DFT results

crystal & space group & case & theory & remark & m$_e$* [m₀] \\
\hline
CaAg$_2$S$_2$ & P-3m1 & - & PBEsol & - & 0.15 \\
SbGa$_3$Se$_4$Te$_2$ & Cm & -0.8% strain applied along the [100] axis & r2SCAN & - & 0.57 \\
Cs$_3$AuGe$_4$ & Pmmn & - & LDA & - & 1.09 \\
CsAgAu$_2$Se$_2$ & C2/m & +1.6% biaxial strain parallel to (001) & LAK & - & 0.41 \\
C$_8$H$_9$NSe & P-1 & +0.75% biaxial strain parallel to (001) & HSEsol & - & 1.30 \\
TlNiAlF$_6$ & P312 & +3.6% biaxial strain parallel to (0001) & HSE06 & - & 4.64 \\
SbNi$_2$GaO$_6$ & R3 & - & PBEsol & doubtful: the gap is so narrow that the bands may be inverted & 0.28 \\
InGa$_5$B$_2$P$_8$ & R3m & - & r2SCAN & doubtful: the gap is so narrow that the bands may be inverted & 0.23 \\
ilmenite-type CaSnO$_3$ & - & shear strain of +0.75% between the [0001] and [1-100] directions & LMBJ & - & 0.55 \\
Sr$_4$SbAsBr$_2$ & P2$_1$/m & - & r2SCAN & doubtful & 0.35 \\
ZrS$_2$ & P6$_3$mc & +1% biaxial strain parallel to (0001) & SCAN+rVV10 & - & 0.76 \\
Ag$_2$HfTeO$_6$ & R3 & - & PBEsol & - & 0.30 \\
BaScAgSe3 & P21/m & - & r2SCAN & - & 0.55 \\
C6F8O4 & P-1 & +3% uniaxial strain along [100], other dimensions held & rVV10 & doubtful & 6.10 \\
rhombohedral Al$_4$C$_3$ & R-3m & - & rMGGAC & - & 0.36 \\
C$_{12}$H$_{10}$Cl$_2$HgN$_2$O$_4$ & P-1 & -1.5% biaxial strain parallel to (001) & rVV10 & - & 4.37 \\